Calculations on a Ga atom (bonded to 4 O; 3.52 Å from the defect) at interstitial H (charge -1; as H on metal; nearest metals In at 1.9 Å, Zn at 1.9 Å, In at 2.3 Å, Ga at 3.1 Å and In at 3.3 Å) in a-InGaZnO4 (low density, 4.75 g/cc) with r²SCAN (remark: not checked against measurements; a learned potential made the glass; usually not the lowest form at this charge; includes a lasting rearrangement of the glass; without the cell's charged background, about 0.2 eV higher per unit of positive charge; with the core hole its sign may differ) yield a Ga 1s binding energy shift in the initial-state approximation, relative to the Ga mean in the pristine film of -0.36 eV and a defect-induced initial-state shift in the Ga 1s binding energy of the same atom of -0.10 eV.